Simulation summary

BaMnSbSe4 (P4/nbm)
functional: r²SCAN
maximum on-site magnetic moment: 4.18 Bohr magnetons
spontaneous magnetization: 0.00 T
magnetic energy difference ΔE = E_other − EFM (lowest-energy other order): -41 meV per magnetic atom

InMg₂O₆Ru (R3)
functional: r²SCAN
maximum on-site magnetic moment: 1.59 Bohr magnetons
spontaneous magnetization: 0.00 T
magnetic energy difference ΔE = E_other − EFM (lowest-energy other order): -17 meV per magnetic atom

MnRuO4 (I41md)
functional: r²SCAN+U
remark: the magnetic order is undecided
maximum on-site magnetic moment: 2.69 Bohr magnetons
spontaneous magnetization: 0.00 T

Bi₂In₄Mn₃Te₈Zn₂ (Pmm2)
functional: r²SCAN+rVV10
remark: the magnetic order is undecided
maximum on-site magnetic moment: 4.36 Bohr magnetons
spontaneous magnetization: 0.00 T
magnetic energy difference ΔE = E_other − EFM (lowest-energy other order): -71 meV per magnetic atom